DFT results

Q: What does LDA give for Ta_La in rhombohedral lanthanum aluminate (space group R3̄c, No. 167) (1 in every 8 substituted)?
A: The total spin magnetic moment of the cell is 1.998 μB and the largest atomic spin magnetic moment is 1.198 μB.

Task: estimate the PBEsol result for Ni_Si in Sc₅SiS₄ (space group I4/m, No. 87) (1 in every 4 substituted).
Answer: average DOS within approximately ±0.4 eV of the Fermi level 0.404 states/eV per atom

Task: estimate the HSE06 result for Co_In in IGZO (space group R3m, No. 160) (1 in every 4 substituted).
Answer: calculated widest band gap in the vicinity of the Fermi level 3.278 eV and calculated HOMO-LUMO energy gap ΔE_HL 3.278 eV
Experiment gives undoped InGaZnO4 (phase not stated) a band gap of 3.4 eV.

Task: estimate the r2SCAN result for the (110) surface of Sr3Au2Sn (space group P4/mmm) (8.0 Å film) (remark: doubtful).
Answer: average DOS within approximately ±0.2 eV of the Fermi level 0.435 states/eV per atom

Q: What does r2SCAN+rVV10 give for W_In in monoclinic indium germanate (1 in every 6 substituted)?
A: The calculated widest band gap in the vicinity of the Fermi level is 2.793 eV and the calculated HOMO-LUMO energy gap ΔE_HL is 0.000 eV.
Measurements on undoped In2Ge2O7 (C2/m) find a band gap of 4.43 eV.

Task: estimate the r2SCAN result for Hf_Ti in intermetallic TiW₆ (space group R3̄m, No. 166) (1 in every 4 substituted).
Answer: a-axis length 4.484 Å, cell parameter along the c axis 19.26 Å, mean dopant-site bond length (CN = 8) 2.788 Å and change in average atomic volume 0.964 %

Q: What does r2SCAN+SOC give for Cd_Ag (next to 8 Ca) in intermetallic Ca₆IrAg₅ (space group C2/m, No. 12) (1 in every 15 substituted)?
A: The average DOS within approximately ±0.4 eV of the Fermi level is 0.575 states/eV per atom.

Task: estimate the v2-sregTM result for the (100) surface of TiPSe (space group Immm, No. 71) (slab thickness = 10.0 Å).
Answer: workfunction 4.92 eV

Q: What does AM05 give for the magnesium platinum telluride MgPtTe (space group F4̄3m, No. 216)?
A: The average DOS within approximately ±0.4 eV of the Fermi level is 0.181 states/eV per atom.

Task: estimate the PET-OMat-S (machine-learned potential) result for Ti2Co3NiSi3Ge (space group P1).
Answer: volume per atom 13.2 Å^3/atom

Task: estimate the PBEsol result for intermetallic Cr₅Mn (space group C2/m, No. 12).
Answer: θ_D from elastic constants 611.8 K

Q: What does optB88-vdW give for Ti4C2O (space group C2/m)?
A: The average DOS within approximately ±0.2 eV of the Fermi level is 0.407 states/eV per atom.

Task: estimate the r2SCAN result for Zrᵢ× in scandium zirconium nitride ScZr₄N (space group P1̄, No. 2) (supercell of 36 atoms).
Answer: average DOS within approximately ±0.4 eV of the Fermi level 0.840 states/eV per atom

Task: estimate the r2SCAN+D3(BJ) result for a nanosheet of Zr₂TaSe₅Te (space group Cm, No. 8) (1-layer slab).
Answer: formation energy -1.14 eV atom⁻¹

Q: What does HISS give for the (112̄0) surface of CdInAsS (space group R3m, No. 160) (slab thickness = 12.7 Å) (remark: doubtful: it includes the strain energy of another functional's geometry)?
A: The E_surf is 0.51 J/m².

Q: What does N12 give for intermetallic V₄Co₂Ni₃ (space group Fmm2, No. 42)?
A: The average DOS within approximately ±0.4 eV of the Fermi level is 1.299 states/eV per atom.

Task: estimate the PBEsol result for the (110) surface of intermetallic TiV₅ (space group C2/m, No. 12) (slab thickness = 7.3 Å).
Answer: E_surf 2.65 J/m²

Q: What does PBEsol give for KLiSeO₄ (space group Imm2, No. 44) (remark: doubtful)?
A: The harmonic average of the effective mass of holes over crystal directions is 2.288 mₑ.

Task: estimate the r2SCAN+D3(BJ) result for the (010) surface of In5NP3As (space group Cm) (4.0 Å film).
Answer: ionization potential (IP) 5.65 eV

Q: What does r2SCAN+SOC give for the (101̄0) surface of intermetallic LuIrAl (space group P6̄2m, No. 189) (slab thickness = 17.9 Å)?
A: The workfunction is 3.32 eV.

Q: What does HSE06 give for the magnesium niobium oxide Mg₂Nb₂O₇ (space group C2/m, No. 12)?
A: The formation energy is -2.80 eV atom⁻¹.

Q: What does HSE06 give for the (010) surface of Ca₂AlGeAs (space group P2₁/m, No. 11) (slab thickness = 8.5 Å)?
A: The E_surf is 0.86 J/m².

Task: estimate the rev-vdW-DF2 result for MnAsSe₂S₂ (space group P1̄, No. 2).
Answer: net magnetization 0.37 μB/atom

Task: estimate the PBEsol result for Cd_Zn (14-fold site) in intermetallic Cu₄Zn₈Sn (space group C2/m, No. 12) (1 in every 16 substituted).
Answer: average DOS within approximately ±0.4 eV of the Fermi level 0.294 states/eV per atom

Q: What does MS1 give for the (100) surface of ZrNiSi (space group Imm2) (7.8 Å film)?
A: The workfunction is 4.16 eV.

Q: What does HSE06 give for a (010)-oriented slab of indium germanide In₅Ge (around 8 Å in thickness)?
A: The average DOS within approximately ±0.2 eV of the Fermi level is 0.352 states/eV per atom.

Q: What does TM give for intermetallic HfPtNiZn (space group F4̄3m, No. 216)?
A: The average DOS within approximately ±0.4 eV of the Fermi level is 0.596 states/eV per atom.

Q: What does PBEsol give for the (001) surface of intermetallic Mg₄YPt₂ (space group P4₂/mnm, No. 136) (slab thickness = 8.9 Å)?
A: The E_surf is 1.14 J/m².

Q: What does r2SCAN give for the (110) surface of lead sulfide Pb₆S₅ (space group C2/m, No. 12) (slab thickness = 5.9 Å)?
A: The ionization potential (IP) is 3.04 eV.

Task: estimate the PBE0+SOC result for Cu2AgAuGa4O8 (space group C2/m).
Answer: enthalpy of mixing ΔH_mix from the R3̄m end members AgAu₃Ga₄O₈ and Cu₃AgGa₄O₈ 0.867 meV per atom

Q: What does LDA give for the (112̄0) surface of intermetallic Ba₂Rh₂Zn (space group R3̄m, No. 166) (slab thickness = 6.7 Å)?
A: The workfunction is 1.68 eV.

Task: estimate the PBEsol result for L10 NiPt.
Answer: a-axis length 2.684 Å and cell parameter along the c axis 3.566 Å